First-principles data

[HSE] LiCuO (space group No. 139): theoretical Eg (direct) = 3.117 eV
[HSE06@PBE] LaYGeI2, 2D sheet: theoretical energy band gap = 0.74 eV
[PBE+D3(BJ)] AlN, -1.5% axial strain in the [11-20] direction (remark: doubtful: it includes the strain energy of another functional's geometry): ΔE vs. the undeformed cell = 0.636 meV atom⁻¹
[DFT-LDA] Ag2ZnIn2S5 (space group No. 156), biaxially strained by +1.5% in the (0001) plane: DOS within ~0.4 eV of EF = 0.327 states/eV per atom